Calculated properties

C5H8LiNO4 [P1] by r2SCAN+rVV10 => electrons per atom (filled shells, C 2p) 2.4, band centre from the valence band top (filled shells, C 2p) -4.73 eV, electrons per atom (filled shells, O 2p) 4.8, band centre from the valence band top (filled shells, O 2p) -2.60 eV, electrons per atom (filled shells, N 2p) 3.9, band centre from the valence band top (filled shells, N 2p) -6.74 eV